Q: What does r2SCAN give for Ti5S4 (I4/m, #87)?
A: The R at λ = 450 nm is 46 %, the R at λ = 550 nm is 50 %, the R at λ = 633 nm is 49 % and the R at λ = 650 nm is 49 %.

Task: estimate the r2SCAN result for Zr6Sn2O (P4/mnc, #128).
Answer: R at λ = 450 nm 46 %, R at λ = 550 nm 48 %, R at λ = 633 nm 53 % and R at λ = 650 nm 54 %

Task: estimate the r2SCAN result for Co2AlSi (P4/mmm, #123).
Answer: R at λ = 450 nm 44 %, R at λ = 550 nm 39 %, R at λ = 633 nm 35 % and R at λ = 650 nm 34 %

Q: What does r2SCAN+rVV10 give for TiSb3S8 (R-3m, #166)?
A: The R at λ = 450 nm is 26 %, the R at λ = 550 nm is 24 %, the R at λ = 633 nm is 23 % and the R at λ = 650 nm is 24 %.

Task: estimate the r2SCAN result for ZrPt6Ga (P4/mmm, #123).
Answer: R at λ = 450 nm 59 %, R at λ = 550 nm 56 %, R at λ = 633 nm 58 % and R at λ = 650 nm 59 %

Q: What does r2SCAN give for Sr5Zn4Ga (P4/mmm)?
A: The R at λ = 450 nm is 64 %, the R at λ = 550 nm is 63 %, the R at λ = 633 nm is 62 % and the R at λ = 650 nm is 61 %.

Q: What does r2SCAN+rVV10 give for La6GeSe2S3 (C2/m, #12)?
A: The R at λ = 450 nm is 22 %, the R at λ = 550 nm is 25 %, the R at λ = 633 nm is 30 % and the R at λ = 650 nm is 31 %.

Q: What does r2SCAN give for VPd5P (P4/mmm, #123)?
A: The R at λ = 450 nm is 58 %, the R at λ = 550 nm is 62 %, the R at λ = 633 nm is 59 % and the R at λ = 650 nm is 59 %.

Q: What does r2SCAN give for Mg5Sn2 (Ibam)?
A: The R at λ = 450 nm is 70 %, the R at λ = 550 nm is 70 %, the R at λ = 633 nm is 67 % and the R at λ = 650 nm is 66 %.

Task: estimate the r2SCAN result for La2Ru2Ga (Cmce, #64).
Answer: R at λ = 450 nm 55 %, R at λ = 550 nm 55 %, R at λ = 633 nm 57 % and R at λ = 650 nm 58 %

Q: What does r2SCAN give for Ba3Pd8Bi (R3m, #160)?
A: The R at λ = 450 nm is 47 %, the R at λ = 550 nm is 47 %, the R at λ = 633 nm is 48 % and the R at λ = 650 nm is 48 %.

Task: estimate the r2SCAN result for ScZrNi2Al4 (Amm2, #38).
Answer: R at λ = 450 nm 46 %, R at λ = 550 nm 53 %, R at λ = 633 nm 54 % and R at λ = 650 nm 55 %

Q: What does r2SCAN give for Ru4Rh4Pt (I4/mmm, #139)?
A: The R at λ = 450 nm is 76 %, the R at λ = 550 nm is 79 %, the R at λ = 633 nm is 80 % and the R at λ = 650 nm is 81 %.

Q: What does r2SCAN give for Ti2NiGa2 (P4/mbm, #127)?
A: The R at λ = 450 nm is 53 %, the R at λ = 550 nm is 55 %, the R at λ = 633 nm is 57 % and the R at λ = 650 nm is 57 %.

Q: What does r2SCAN give for La3Ni8Ga (R3m, #160)?
A: The R at λ = 450 nm is 54 %, the R at λ = 550 nm is 55 %, the R at λ = 633 nm is 56 % and the R at λ = 650 nm is 56 %.

Q: What does r2SCAN give for LaRh2Al2 (I4/mmm, #139)?
A: The R at λ = 450 nm is 57 %, the R at λ = 550 nm is 55 %, the R at λ = 633 nm is 52 % and the R at λ = 650 nm is 52 %.

Task: estimate the r2SCAN result for Ba2In2Sn3 (C2/m, #12).
Answer: R at λ = 450 nm 59 %, R at λ = 550 nm 57 %, R at λ = 633 nm 59 % and R at λ = 650 nm 59 %

Q: What does r2SCAN give for NiAl6Ge2 (P-62m)?
A: The R at λ = 450 nm is 69 %, the R at λ = 550 nm is 67 %, the R at λ = 633 nm is 66 % and the R at λ = 650 nm is 66 %.

Task: estimate the r2SCAN result for Mg4AgGa3 (Pmma, #51).
Answer: R at λ = 450 nm 71 %, R at λ = 550 nm 77 %, R at λ = 633 nm 84 % and R at λ = 650 nm 85 %

Q: What does r2SCAN give for Hf3Zr2Al (Cmmm, #65)?
A: The R at λ = 450 nm is 54 %, the R at λ = 550 nm is 56 %, the R at λ = 633 nm is 58 % and the R at λ = 650 nm is 60 %.

Q: What does r2SCAN give for MgPt7Si2 (I4/mmm, #139)?
A: The R at λ = 450 nm is 57 %, the R at λ = 550 nm is 61 %, the R at λ = 633 nm is 59 % and the R at λ = 650 nm is 60 %.

Task: estimate the r2SCAN result for Pd2Au3Sn2 (C2/m, #12).
Answer: R at λ = 450 nm 53 %, R at λ = 550 nm 63 %, R at λ = 633 nm 69 % and R at λ = 650 nm 70 %

Task: estimate the r2SCAN result for ZrTi2ZnN (P4/mmm, #123).
Answer: R at λ = 450 nm 55 %, R at λ = 550 nm 53 %, R at λ = 633 nm 52 % and R at λ = 650 nm 52 %

Q: What does r2SCAN give for V6CoGa (Pm-3)?
A: The R at λ = 450 nm is 62 %, the R at λ = 550 nm is 66 %, the R at λ = 633 nm is 67 % and the R at λ = 650 nm is 68 %.

Task: estimate the r2SCAN result for La2Au3Si3 (Pmmn, #59).
Answer: R at λ = 450 nm 45 %, R at λ = 550 nm 49 %, R at λ = 633 nm 49 % and R at λ = 650 nm 49 %

Q: What does r2SCAN give for Pd2Pt2Cu5 (P-1, #2)?
A: The R at λ = 450 nm is 57 %, the R at λ = 550 nm is 62 %, the R at λ = 633 nm is 65 % and the R at λ = 650 nm is 65 %.

Task: estimate the r2SCAN result for TiTaN2 (P4/mmm, #123).
Answer: R at λ = 450 nm 76 %, R at λ = 550 nm 87 %, R at λ = 633 nm 92 % and R at λ = 650 nm 92 %

Task: estimate the r2SCAN result for LaAu2 (P6/mmm).
Answer: R at λ = 450 nm 48 %, R at λ = 550 nm 47 %, R at λ = 633 nm 64 % and R at λ = 650 nm 68 %

Task: estimate the r2SCAN+rVV10 result for AuSnTe3 (P-1, #2).
Answer: R at λ = 450 nm 51 %, R at λ = 550 nm 46 %, R at λ = 633 nm 45 % and R at λ = 650 nm 45 %

Task: estimate the r2SCAN result for CoIrZnGe (F-43m, #216).
Answer: R at λ = 450 nm 48 %, R at λ = 550 nm 56 %, R at λ = 633 nm 60 % and R at λ = 650 nm 59 %

Task: estimate the r2SCAN result for SrCd2Ga2 (I4/mmm).
Answer: R at λ = 450 nm 54 %, R at λ = 550 nm 53 %, R at λ = 633 nm 45 % and R at λ = 650 nm 44 %

Task: estimate the r2SCAN result for Sr2Ag3Ge (Pmm2, #25).
Answer: R at λ = 450 nm 54 %, R at λ = 550 nm 50 %, R at λ = 633 nm 43 % and R at λ = 650 nm 43 %